First-principles data

When Cu2Sb2Se5 (C2/m) is calculated with HSE06+D3(BJ), the calculated VBM–CBM gap is 0.00 eV.
We ran r2SCAN+D3(BJ) on a two-dimensional crystal of AgNCO (P21/m) (2 layers) and found that its calculated VBM–CBM gap is 3.23 eV.